Simulation summary

Compound & Space group & Functional & Result \\
\hline
Co$_{2}$CuY$_{2}$ & C2/c, monoclinic & r2SCAN & 4d-projected electron count per Y site in the occupied bands 2.2; mean energy of the filled yttrium 4d states measured from the Fermi level -2.11 eV; 3d-projected electron count per Co site in the occupied bands 7.9; mean energy of the filled cobalt 3d states measured from the Fermi level -1.97 eV; 3d-projected electron count per Cu site in the occupied bands 9.7; mean energy of the filled copper 3d states measured from the Fermi level -3.26 eV \\
AgAu$_{2}$Sc$_{3}$ & P$\bar{3}$m1, trigonal & r2SCAN & orbital-resolved DOS at E$_{F}$ for Sc 3d (eV⁻¹ per Sc atom) 0.82; orbital-resolved DOS at E$_{F}$ for Ag 4d (eV⁻¹ per Ag atom) 0.065; orbital-resolved DOS at E$_{F}$ for Au 5d (eV⁻¹ per Au atom) 0.090 \\
EuBN2 & R-3c & r2SCAN & nearest-neighbour bond length d(B–N) 1.46 Å; nearest-neighbour bond length d(Eu–N) 2.46 Å \\
Ag2Zn & I4/mmm & r2SCAN & imaginary part of the interband dielectric function at 0.5 eV 26; imaginary part of the interband dielectric function at 0.75 eV 21; imaginary part of the interband dielectric function at 1 eV 9.9; imaginary part of the interband dielectric function at 1.25 eV 7.8; imaginary part of the interband dielectric function at 1.5 eV 3.2; imaginary part of the interband dielectric function at 2 eV 1.6 \\
Sc3Mn2Si3 & Cmcm & r2SCAN & average Bader charge of Sc 1.51 e; average Bader charge of Mn -0.04 e; average Bader charge of Si -1.49 e \\
Au$_{6}$Ti$_{2}$Zr & C2/m, monoclinic & r2SCAN & mean Zr Bader volume 12.8 Å3; mean Ti Bader volume 10.6 Å3; mean Au Bader volume 21.0 Å3 \\
C11H12F2N4O3 & P21 & r²SCAN+rVV10 & nearest-neighbour bond length d(C–O) 1.40 Å \\
Au$_{3}$Ge$_{4}$PdSr$_{2}$ & P$\bar{4}$m2, tetragonal & r2SCAN & σ$_{abs}$/V for a small spherical nanoparticle in water at λ = 400–700 nm 27 μm²/μm³; σ$_{abs}$/V for a small spherical nanoparticle in water at λ = 700–1350 nm 5.3 μm²/μm³ \\